Simulation summary

At the DFT (PBEsol) level, CsSeO4 (space group I41/amd) shows a cell volume per atom of 19.9 Å^3/atom. According to HSEsol, CdI2-type MgI2 (space group P-3m1) has a theoretical max. energy gap near E<sub>F</sub> of 4.406 eV and a theoretical energy gap between occupied and unoccupied states of 4.406 eV. At the DFT (PBE) level, the (0001) surface of beta-Sn3N4 (space group P63/m) (5.2 Å film) shows a WF of 5.68 eV. At the r2SCAN meta-GGA level, AlGe<sub>2</sub>SbSe<sub>5</sub> (space group P3m1) shows a theoretical minimum vertical band gap of 0.675 eV. According to MACE-MPA-0 (machine-learned potential), Ca<sub>i</sub><sup>0</sup> in CaSiSr (space group Pnma) (24-atom cell, chemical potentials of the pure elements) has a ΔE<sub>f</sub> of 2.02 eV. According to PET-MAD-S 1.6 (machine-learned potential), As<sub>2</sub>Ga<sub>3</sub>In<sub>2</sub>N<sub>3</sub> (space group C2) has a Hill shear modulus of 55.36 GPa, an isotropic Young's modulus in the Voigt–Reuss–Hill (VRH) scheme of 141.7 GPa, a Γ-point frequency of the computational cell's topmost phonon branch of 573.3 1/cm, an In<sub>2</sub>Ga<sub>3</sub>As<sub>5</sub>–In<sub>2</sub>Ga<sub>3</sub>N<sub>5</sub> mixing energy (C2 endmembers as reference) of 154.2 meV per atom, a Poisson's ratio (Voigt–Reuss–Hill average) of 0.280 and a calculated Vickers hardness (empirical relation) of 8.359 GPa. According to AM05, Al<sub>2</sub>MoN<sub>6</sub>W<sub>3</sub> (space group Cm) (remark: doubtful: it includes the strain energy of another functional's geometry) has an enthalpy of formation of -0.73 eV/atom. At the SCAN level, v<sub>P</sub><sup>0</sup> in PSnSr (space group P4/nmm) (24-atom cell, chemical potentials of the pure elements) (remark: doubtful: it includes the strain energy of another functional's geometry) shows a ΔE<sub>f</sub> of 1.28 eV. According to HSEsol, a (110) slab of AlAs (10.0 Å slab) has an E<sub>vac</sub> − E<sub>CBM</sub> of 4.41 eV. As measured, AlAs (F-43m) has an electron affinity of 3.5 eV (approximate value). According to DFT (PBEsol), v<sub>Sb</sub><sup>0</sup> (next to 1 B and 3 Ga) in BGaSb<sub>2</sub> (space group R3m) (28-atom cell, chemical potentials of the pure elements) has a ΔE<sub>f</sub> of 0.97 eV. According to HSE06 hybrid DFT, BiNaSeTe (space group R3m) has a theoretical bandgap energy of 1.67 eV. At the DFT (PBE) level, v<sub>As</sub><sup>0</sup> (site 4 of 6) in As<sub>6</sub>B<sub>5</sub>Ga (space group Cm) (36-atom simulation cell) shows a theoretical energy gap between occupied and unoccupied states of 0.000 eV. At the DFT-LDA level, P substituting for Se in Mo2S2SeTe (space group P3m1) (1 in 4) (remark: doubtful: it includes the strain energy of another functional's geometry) shows a ΔE<sub>sub</sub> of 0.92 eV. According to DFT (PBE), Ga4AlSb2As3 (space group Cm) has a Ga<sub>4</sub>AlSb<sub>5</sub>–Ga<sub>4</sub>AlAs<sub>5</sub> mixing energy (Imm2 endmembers as reference) of 16.98 meV per atom. According to PBE+D3(BJ), the (11-20) surface of GaAlP2 (space group P3m1) (7.7 Å film) (remark: doubtful: it includes the strain energy of another functional's geometry) has a surface energy of 1.02 J m-2. At the DFT (PBE) level, Pb<sub>Ga</sub> in ordered Ga<sub>0.25</sub>Al<sub>0.75</sub>N (space group P-42m) ((001)-oriented, in-plane biaxial strain of -3%, 1 of 4 sites doped) shows a M<sub>tot</sub> per cell of 0.969 μB and a highest spin magnetic moment among all atomic sites of 0.137 μB.